First-principles data

[LAK on r2SCAN geometries] underdense amorphous InGaZnO4 of density 5.53 g/cm³, H atom (neighbours Ga at 1.58 Å (which has 3 O), In at 2.13 Å (4 O); nearest O at 2.59 and 2.79 Å) at an O vacancy holding one H (charge 0; as H on metal; the missing O was bonded to 1 In and 2 Ga; nearest metals Ga at 1.7 Å, In at 2.3 Å, Ga at 2.5 Å, Ga at 3.5 Å and Zn at 3.6 Å) (remark: not checked against measurements; a learned potential made the glass; it may ionize in a larger cell; this form is never the stable one in HSE06): Fermi contact term of the ¹H hyperfine interaction = 53.9 MHz, weakest principal hyperfine coupling to the hydrogen-1 nucleus = 50.5 MHz, principal hyperfine parameter Aii of ¹H (second largest in magnitude) = 51.8 MHz, largest-magnitude eigenvalue of the ¹H hyperfine matrix = 59.5 MHz